DFT results

| crystal | space group | case | method | D(E) averaged from about 0.4 eV below to about 0.4 eV above EF [states/eV per atom] |
|---|---|---|---|---|
| LaZn5Ga2 | Immm | Al substituting for Ga, 1 in 8 | DFT-PBEsol | 0.284 |